Simulation summary

LDA predicts that Sn4S5Se2Te (P3m1, No. 156) (-1.5% uniaxial strain along [11-20]) has a density of states N(E) averaged over approximately EF ± 0.4 eV of 0.161 states/eV per atom. HSE06+D3(BJ) predicts that C6H12AgN2O8 (P-1, No. 2) (at 8 GPa) (remark: doubtful: the average over energy may be far from the value at the Fermi level itself, and can even change the other way) has a density of states N(E) averaged over approximately EF ± 0.4 eV of 0.093 states/eV per atom.